First-principles data

formula  space group  case  theory  remark  distance from the Ar atom to its nearest neighbour, S (charge 0) [Å]  distance from the Ar atom to its nearest neighbour, S (charge -2) [Å]
stibnite Sb2S3  Pnma  interstitial Ar  DFT-HSE06  this charge state isn't settled  2.93  2.95